Within r²SCAN+rVV10, Pt₂Si₃(0001) (P6₃/mmc) grown on NdZn(111) (Pm3̄m) is found to have a work of separation of 2.97 J/m², a shortest distance across of 2.40 Å and a contact potential of 0.69 eV.